First-principles data

## HfSi2O6 in C2/c, F on O's site
the study of a defect in HSE06 (with r2SCAN's lattice and size correction) results
defect acceptor ionization energy EA − EV calculated with HSE06: 5.59 eV
distance of the deepest charge transition level from the closer band edge, calculated with HSE06: 1.89 eV
HSE06 donor transition level of the dopant below the conduction-band minimum: 1.89 eV

## tetragonal KPN₂ (101) in I4̄2d
r2SCAN+rVV10 results
surface energy σ: 1.53 J/m2

## Mo3Co3N in Fd-3m
r²SCAN results
net magnetization: 0.86 μB/atom

## Nd2Co2Al in Immm, (001) surface
RPBE results
remark: relaxed again to a b axis 8% longer than its try's
DFT (RPBE) adsorption energy for N*: -1.40 eV